compound & space group & method & calculated density [g/cm³] & decomposition energy (negative if stable) [meV/atom] & crystal binding energy relative to isolated atoms [eV atom⁻¹] & DOS at E_F [per eV per atom] \\
\hline
LaTa₂Ir₂ & I4/mmm & r2SCAN meta-GGA & 13.85 & -15 & 7.47 & 0.64 \\